Simulation summary

the reaction Rh(C2H4)2Cp(g) + 5/2 CH3OH(g) → Rh(s) + 2 C2H4(g) + 5/2 HCHO(g) + 5/2 C2H2(g) + 5/2 H2(g) by CCSD(T) with measured sublimation enthalpies -> heat of reaction at 298 K (ΔH) 7.16 eV